According to DFT (r2SCAN), Mg2Zr (I4/mmm) has a volume of 22.3 Å³/atom.
At the DFT (r2SCAN) level, zirconium iridium silicide (ZrIr4Si2) (Pnma, No. 62) shows a volume of 14.5 Å³/atom.
According to DFT (r2SCAN), HfZn3 (Pm-3m) has a volume of 16.0 Å³/atom.
At the DFT (r2SCAN) level, Sr3Zn8Al3 intermetallic (Immm, No. 71) shows a volume of 20.2 Å³/atom.
At the DFT (r2SCAN) level, VCrPt14 intermetallic (P4/mmm, No. 123) shows a volume of 15.0 Å³/atom.
According to DFT (r2SCAN), Sc5Ru4Cd (P4/mmm) has a volume of 17.4 Å³/atom.
According to DFT (r2SCAN), Rh2CuIn intermetallic (Fm-3m, No. 225) has a volume of 14.6 Å³/atom.
According to DFT (r2SCAN), Ba1 Cu6 S1 Te6 (P2, No. 3) has a volume of 23.8 Å³/atom.